First-principles data

Formula, Space group, Functional, Remark, Result
rhombohedral Na4O12I3Br, R3, DFT (r2SCAN), doubtful, hole mass (harmonic mean over directions) 2.662 m_e
SnPtS4, Imma, DFT (PBE), -, hole mass (harmonic mean over directions) 0.672 m_e
orthorhombic Lu2SO2, Ima2, PBEsol+D3, -, hole mass (harmonic mean over directions) 1.639 m_e
monoclinic GaAl5PSb4As, Pm, vdW-DF-C09, -, hole mass (harmonic mean over directions) 0.160 m_e
monoclinic Ga5AlP5N, Cm, DFT (PBE), doubtful: the gap is so narrow that the bands may be inverted, hole mass (harmonic mean over directions) 0.219 m_e
W3S4Se2, Cm, DFT (PBE), -, hole mass (harmonic mean over directions) 0.690 m_e
monoclinic Bi3SbSeTe5, Cm, r²SCAN+rVV10, -, hole mass (harmonic mean over directions) 0.145 m_e
monoclinic Mg2ZnCd3O6, Cm, DFT-LDA, -, hole mass (harmonic mean over directions) 0.504 m_e; energy of mixing from MgZn2O3 and MgCd2O3 in the Cm structure -4.577 meV/atom